{"formula": "VNbCB", "sg": "P3m1", "case": "on the lattice of VNbCN", "xc": "r2SCAN meta-GGA", "resistivity times mean free path, ρλ (in the basal plane) [10⁻¹⁶ Ω m²]": 8.506, "resistivity times mean free path, ρλ (along c) [10⁻¹⁶ Ω m²]": 13.01}
{"formula": "alpha-aluminum", "case": "uniaxial ε_[001] = +2%, ε⊥ = 0", "xc": "DFT (PBE)", "resistivity times mean free path, ρλ (in the basal plane) [10⁻¹⁶ Ω m²]": 5.136, "resistivity times mean free path, ρλ (along c) [10⁻¹⁶ Ω m²]": 4.964, "energy relative to the unstrained cell [meV/atom]": 2.165, "uniaxial stress, positive in tension [GPa]": 2.231}